DFT results

When CsICl3 in I4/mmm, tetragonal is calculated with r2SCAN shifted to the HSE06 gap + SOC, the calculated absorption threshold measured from the band-gap energy is 0.00 eV, the direct absorption onset at α = 10 μm⁻¹ is 2.11 eV and the η_max of an ideal 0.5 μm thick solar cell (direct transitions only) is 22.3 %.

We ran r2SCAN shifted to the HSE06 gap on PtFePbO6 in P-3, trigonal and found that its calculated absorption threshold measured from the band-gap energy is 0.41 eV, its direct absorption onset at α = 10 μm⁻¹ is 1.59 eV, its α_direct at λ = 589 nm is 46 per μm and its η_max of an ideal 0.5 μm thick solar cell (direct transitions only) is 20.5 %.